Calculated properties

Mg2ZnF6 (Pnnm) by DFT (r2SCAN) -> C11 70.5 GPa, C12 42.9 GPa, C13 55.3 GPa, C22 169 GPa, C23 54.5 GPa, C33 146 GPa
Ba2NiPdIn4 (Amm2) by DFT (r2SCAN) -> C44 23.1 GPa, C55 20.3 GPa, C66 40.6 GPa
Al8AuRh2 (C2/m) by DFT (r2SCAN) -> C44 54.0 GPa, C55 66.4 GPa, C66 45.3 GPa, C15 2.3 GPa, C25 -4.9 GPa, C35 -1.9 GPa
GdGe2Pt (Immm) by DFT (r2SCAN) -> C44 72.9 GPa, C55 43.1 GPa, C66 60.0 GPa
La2P4YZr (P2/m) by DFT (r2SCAN) -> C11 167 GPa, C12 47.0 GPa, C13 64.3 GPa, C22 165 GPa, C23 64.5 GPa, C33 161 GPa
C3H5AgOS2 (P21/c) by r2SCAN+rVV10 -> C44 7.3 GPa, C55 7.4 GPa, C66 8.5 GPa, C15 -0.1 GPa, C25 1.8 GPa, C35 -1.4 GPa
Am6O12Zr (R-3) by DFT (r2SCAN) -> C15 3.1 GPa
Ir3Ti4W (I4/mmm) by DFT (r2SCAN) -> C11 371 GPa, C12 165 GPa, C13 156 GPa, C33 419 GPa, C44 99.9 GPa, C66 35.2 GPa
Fe5Ir4 (I4/mmm) by DFT (r2SCAN) -> C11 333 GPa, C12 154 GPa, C13 197 GPa, C33 304 GPa, C44 141 GPa, C66 88.7 GPa
AlCu2Mg3 (Fd-3m) by DFT (r2SCAN) -> C11 155 GPa, C12 32.1 GPa, C44 43.3 GPa
MgO3Zn2 (Cc) by DFT (r2SCAN) -> C46 -24.7 GPa
Ge2Li7 (Cmmm) by DFT (r2SCAN) -> C11 67.6 GPa, C12 21.8 GPa, C13 12.6 GPa, C22 79.1 GPa, C23 -9.8 GPa, C33 99.4 GPa
GdNi2O4 (C2/c) by r2SCAN+U -> C46 9.0 GPa
La4Rh2Pd (I-42d) by DFT (r2SCAN) -> C11 92.6 GPa, C12 39.3 GPa, C13 42.8 GPa, C33 93.2 GPa, C44 11.9 GPa, C66 10.8 GPa
C28H32O4S2 (P-1) by r2SCAN+rVV10 -> C11 15.2 GPa, C12 9.7 GPa, C13 9.5 GPa, C22 28.2 GPa, C23 8.4 GPa, C33 16.1 GPa
GaInPdSr (R3m) by DFT (r2SCAN) -> C11 107 GPa, C12 52.2 GPa, C13 36.3 GPa, C33 63.4 GPa, C44 26.7 GPa, C14 -2.4 GPa